When the Ti(Hf)-H(i) complex in orthorhombic hafnium oxide (Pca21) (ground-state structure at each charge state q) is calculated with HSE06 hybrid DFT (remark: the supercell may bias an open shell's anisotropy; not checked against measurements), the minimum principal component of the elastic dipole tensor, charge state -2, Fermi level at the valence band maximum (positive for expansion) is -2.4 eV, the middle eigenvalue of the elastic dipole tensor, charge state -2, E_F at the valence band maximum (positive for lattice expansion) is 6.6 eV and the highest principal component of the elastic dipole tensor, P_max (charge state -2, Fermi level at the valence band maximum, positive for expansion of the host) is 9.5 eV.

We ran r2SCAN meta-GGA on the Cd(Ga)-S(N) complex in gallium nitride (ground-state structure at each charge state q) (remark: not checked against measurements) and found that its minimum principal component of the elastic dipole tensor for q = 0 (positive = expansive) is 21.9 eV, its intermediate eigenvalue of the elastic dipole tensor in charge state 0 (positive for lattice expansion) is 25.7 eV and its maximum eigenvalue of the elastic dipole tensor P_ij for q = 0 (positive = expansive) is 25.9 eV.